Calculated properties

formula; symmetry; functional; result
LuTa5C6; C2/m, monoclinic; r2SCAN meta-GGA; "calculated density 13.90 g/cm3; E_hull (compound itself excluded from the hull) -17 meV per atom; E_coh 8.21 eV per atom; N(E_F) 0.26 per eV per atom"
Ba3Ir4Zn4; I-43m, cubic; r2SCAN meta-GGA; magnetic moment per atom 0.0 μ_B/atom